formula, space group, case, theory, result
Sr3Ir2C, C2/c, "(111) surface, ending in Sr over Sr", r2SCAN meta-GGA, work function 2.29 eV
wurtzite indium monoantimonide, "P6_3mc, #186", "point defect C_{Sb}, in the growth that favours it most", r²SCAN+rVV10 with HSE06 band edges, formation energy with Fermi level in mid gap 2.82 eV